Calculated properties

compound, space group, case, theory, remark, result
GeSc2Se4, "R3m, no. 160", -, rVV10, -, electronic DOS in a window of about ±0.2 eV centered on the Fermi energy 0.138 states/eV per atom
CaAuGe, P63/mmc, on the lattice of CaPtGe, r2SCAN+SOC, -, electronic DOS in a window of about ±0.2 eV centered on the Fermi energy 0.686 states/eV per atom
Ti2InC, "P6_3/mmc, no. 194", -2.25% axial strain in the [0001] direction, HSE06 hybrid DFT, -, electronic DOS in a window of about ±0.2 eV centered on the Fermi energy 0.221 states/eV per atom; energy relative to the unstrained structure 6.491 meV per atom; σ_uniaxial (tensile > 0) -6.202 GPa
TiTaNb2, "F-43m, no. 216", -, vdW-DF3-opt2, -, electronic DOS in a window of about ±0.2 eV centered on the Fermi energy 1.790 states/eV per atom; average electron speed at the Fermi level 4.133 10⁵ m/s
Cu4SSeTe2, "P3m1, no. 156", -, DFT (PBEsol), -, electronic DOS in a window of about ±0.2 eV centered on the Fermi energy 0.693 states/eV per atom; shear modulus (VRH average) 11.14 GPa; polycrystalline Young's modulus (Hill) 31.82 GPa; single-crystal elastic constant C11 81.20 GPa; single-crystal elastic constant C12 65.72 GPa; single-crystal elastic constant C13 66.15 GPa
BaGa5, "P6/mmm, no. 191", -, r2SCAN meta-GGA, -, "electronic DOS in a window of about ±0.2 eV centered on the Fermi energy 0.446 states/eV per atom; Drude plasma energy ħω_p averaged over directions 6.351 eV; intraband plasma frequency ωp (E ∥ ab) 7.460 eV; free-carrier plasma energy in the c direction 3.115 eV; product of resistivity and electron mean free path, averaged over directions 11.77 10⁻¹⁶ Ω m²; ρλ perpendicular to the c-axis 8.954 10⁻¹⁶ Ω m²"
Sn2InN, "R3m, no. 160", -, LAK, -, electronic DOS in a window of about ±0.2 eV centered on the Fermi energy 0.343 states/eV per atom; average electron speed at the Fermi level 8.950 10⁵ m/s
HfAlSi, "P3_212, no. 153", -, r2SCAN meta-GGA, -, electronic DOS in a window of about ±0.2 eV centered on the Fermi energy 0.682 states/eV per atom
HfZrZn2, "P4mm, no. 99", -, optB88-vdW, -, electronic DOS in a window of about ±0.2 eV centered on the Fermi energy 0.730 states/eV per atom; average electron speed at the Fermi level 3.458 10⁵ m/s
Ni2Ir, "P-6m2, no. 187", -, DFT-LDA, -, electronic DOS in a window of about ±0.2 eV centered on the Fermi energy 1.932 states/eV per atom; spin polarization near the Fermi level -16.35 %; largest atomic spin magnetic moment 0.583 Bohr magnetons
In4SSe, C2/m, "+2% biaxial strain in the (001) plane, other dimensions held", HSE06 hybrid DFT, -, electronic DOS in a window of about ±0.2 eV centered on the Fermi energy 0.236 states/eV per atom; energy relative to the unstrained structure 3.054 meV per atom; mean in-plane stress σ∥ (positive = tensile) 0.820 GPa
Fe3CoMn2, "P4/mmm, no. 123", -, DFT (PBEsol), "doubtful: the average over energy may be far from the value at the Fermi level itself, and can even change the other way", electronic DOS in a window of about ±0.2 eV centered on the Fermi energy 1.207 states/eV per atom
Y2CuGa, "Fm-3m, no. 225", -, DFT (PBEsol), -, electronic DOS in a window of about ±0.2 eV centered on the Fermi energy 0.820 states/eV per atom; average electron speed at the Fermi level 2.322 10⁵ m/s; shear modulus (VRH average) 36.36 GPa; polycrystalline Young's modulus (Hill) 93.91 GPa; single-crystal elastic constant C11 112.5 GPa; single-crystal elastic constant C12 56.17 GPa
CePdP, "P6_3/mmc, no. 194", -, r2SCAN meta-GGA, -, electronic DOS in a window of about ±0.2 eV centered on the Fermi energy 0.890 states/eV per atom; spin polarization near the Fermi level 85.19 %; largest atomic spin magnetic moment 0.933 Bohr magnetons
NbMoRu, "P4/nmm, no. 129", -, r2SCAN+SOC, -, electronic DOS in a window of about ±0.2 eV centered on the Fermi energy 0.678 states/eV per atom
Au2AgZn, "P4/mmm, no. 123", -, HSE06 hybrid DFT, -, electronic DOS in a window of about ±0.2 eV centered on the Fermi energy 0.243 states/eV per atom